| compound | space group | lab value | functional | result |
|---|---|---|---|---|
| defect chalcopyrite magnesium gallium selenide | - | - | r2SCAN+D3 | enthalpy of formation -0.9 eV atom⁻¹ |
| CsPaF6 | Cmme | - | r2SCAN+rVV10 | volume 19 A^3/atom |
| monoclinic SnP6S | No. 8 | - | optB86b-vdW | enthalpy of formation 0.0 eV atom⁻¹ |
| monoclinic Cm3O3(BO3) | No. 12 | - | HSE06 hybrid DFT | calculated bandgap energy 4.7 eV |
| tetragonal AlZn2LiS4 | No. 82 | - | r2SCAN meta-GGA | net magnetization 0.0 Bohr magnetons per atom |
| rhombohedral Pb2ZnWO6 (lead zinc tungstate) | No. 148 | - | r2SCAN meta-GGA | enthalpy of formation -1.8 eV atom⁻¹ |
| orthorhombic Cs2P3 | No. 69 | - | r2SCAN+rVV10 | enthalpy of formation -0.6 eV atom⁻¹ |
| Ni3GaAl | R-3m | - | r2SCAN meta-GGA | ρ 7.88 g cm⁻³; E_compound − E_competing phases 42 meV per atom; atomisation energy per atom 4.52 eV atom⁻¹; electronic DOS g(EF) 0.56 per eV per atom |
| tetragonal ZnCuRbS2 | No. 87 | ZnCuRbS2 (tetragonal, I4/mmm): density = 4.34 g/cm³ (X-ray density) | r2SCAN meta-GGA | ρ 4.06 g cm⁻³; E_compound − E_competing phases 68 meV per atom; atomisation energy per atom 3.27 eV atom⁻¹ |
| rhombohedral TiCu2Cl6 | No. 148 | - | r2SCAN+rVV10 | ρ 3.39 g cm⁻³; E_compound − E_competing phases 6 meV per atom; atomisation energy per atom 3.65 eV atom⁻¹ |
| CrNiP | Pnma | - | r2SCAN meta-GGA | enthalpy of formation -0.6 eV atom⁻¹ |
| monoclinic Al2NiScY | No. 12 | - | r2SCAN meta-GGA | ρ 4.15 g cm⁻³; atomisation energy per atom 4.50 eV atom⁻¹; electronic DOS g(EF) 0.77 per eV per atom |
| MgNi7H4 | I4/mmm | - | DFT (PBE) | volume 8 A^3/atom |
| monoclinic K2C3O7 | No. 5 | - | DFT (PBEsol) | ρ 2.18 g cm⁻³ |
| trigonal PtPdTeO6 | No. 149 | - | r2SCAN meta-GGA | net magnetization 0.0 Bohr magnetons per atom |
| SrYb2(PO4)2 | R-3m | - | r2SCAN+rVV10 | enthalpy of formation -3.1 eV atom⁻¹ |